At the PBE0-D3(BJ)/SMD//B3LYP-D4 level, the wet-etch step in which H3PO4 in water breaks the Sn-O bond of the SnO2 cluster model Sn(OH)3-OSn(OH)3 (6 additional explicit water molecules, 1 M etchant, pathway in which the metal first binds the incoming group) (remark: this method missed its lab check; includes the metal's uptake of water; the metal may hold too few waters; forms with a further bridge, which can be much lower, were left out) shows a free energy of the pre-reaction complex with respect to the isolated reactants at 25 °C of -107.2 kJ mol⁻¹, a first transition-state free energy referenced to the reactants at infinite separation (tin–oxygen bond formation, 25 °C) of -61.6 kJ mol⁻¹, a Gibbs free energy of the intermediate (bond intact, new non-water ligand on the metal) relative to the separated reactants at 25 °C of -108.4 kJ mol⁻¹, a ΔG of TS2 relative to the separated reactants (Sn–O formation and Sn–O cleavage, 25 °C) of -42.4 kJ mol⁻¹ and a G_rel of the product complex (25 °C, reference: infinitely separated reactants) of -89.9 kJ mol⁻¹.

At the PBE0-D3(BJ)/SMD//B3LYP-D4 level, the wet-etch step in which H3PO4 in water breaks the Si-O bond of the SiO2 cluster model Si(OH)3-OSi(OH)3 (no additional explicit H2O molecules, 1 mol/L etchant, associative route) (remark: this method missed its lab check) shows a free energy of the pre-reaction complex with respect to the isolated reactants at 25 °C of -11.5 kJ mol⁻¹, a free energy of TS1 (Si–O formation with H transfer) relative to the isolated reactants at 25 °C of 72.8 kJ mol⁻¹, a ΔG(separated reactants → intermediate adduct) at 25 °C of 65.7 kJ mol⁻¹ and a G_rel of the product complex (25 °C, reference: infinitely separated reactants) of 12.4 kJ mol⁻¹.

At the ωB97M-V/SMD//B3LYP-D4 level, Si-Si bond cleavage in Si(OH)3-Si(SiH3)3 (a cluster model of silicon) by HF2⁻ in aqueous solution (associative pathway, 3 additional explicit waters, etchant concentration 1 mol/L) (remark: this method missed its lab check) shows a free energy of the pre-reaction complex with respect to the isolated reactants at 25 °C of 9.3 kJ mol⁻¹, a first transition-state free energy referenced to the reactants at infinite separation (silicon–fluorine bond formation, 25 °C) of 41.8 kJ mol⁻¹, a ΔG(INT1, adduct) at 25 °C relative to separated reactants of 22.0 kJ mol⁻¹, a Gibbs free energy of TS2 (Si–Si bond cleavage) relative to the separated reactants at 25 °C of 33.3 kJ mol⁻¹, a ΔG(separated reactants → Int2) at 25 °C, with the bond cleaved and a new substituent on the central atom of -2.3 kJ mol⁻¹ and a ΔG(TS3, 3 H transfers) vs. separated reactants at 25 °C of 13.3 kJ mol⁻¹.

At the PBE0-D3(BJ)/SMD//B3LYP-D4 level, the acid-hydrolytic rupture of the Si–N linkage of Si(OH)3-NHSiH3 (a molecular model of silicon nitride) by H3O⁺ in aqueous media (associative pathway, 2 additional explicit waters, etchant concentration 1 mol/L) (remark: this method missed its lab check) shows a free energy of the pre-reaction complex with respect to the isolated reactants at 25 °C of 10.3 kJ mol⁻¹, a first transition-state free energy referenced to the reactants at infinite separation (silicon–oxygen bond formation, 25 °C) of 27.5 kJ mol⁻¹, a ΔG(separated reactants → intermediate adduct) at 25 °C of 10.0 kJ mol⁻¹, a G_rel of transition state 2 (H transfer and Si–N bond rupture, 25 °C, zero at the isolated reactants) of 35.9 kJ mol⁻¹ and a G_rel of the product complex (25 °C, reference: infinitely separated reactants) of -44.8 kJ mol⁻¹.